Calculated properties

C on Si's site next to F on C's site in 4H-SiC (P63mc) (4H polytype, charge +2, spin 1/2, on the hexagonal site of Si and the quasi-cubic site of C, about Cs symmetry, nucleus: Si with 4 C at 1.88 to 1.93 Å, 3.03 Å from the atom with the most spin, mean of 2 alike) was studied in DD-PBE0 on HSE06 geometries (remark: the isotropic part lacks core polarization), where its isotropic ²⁹Si hyperfine coupling a equals -30.6 MHz and its axial ²⁹Si hyperfine coupling b (A∥ = a + 2b) equals -1.68 MHz.